Simulation summary

a Ge vacancy near the interface of pseudomorphic Ge on Si(001), 2.2 Å into the Ge from interface 1, at a site bonded to 4 Ge / HISS (remark: one site in one model; shallow levels aren't counted) / stable charge with the Fermi level at the VBM of Ge 0.00 e / stable charge with the Fermi level at the CBM of Ge -2 e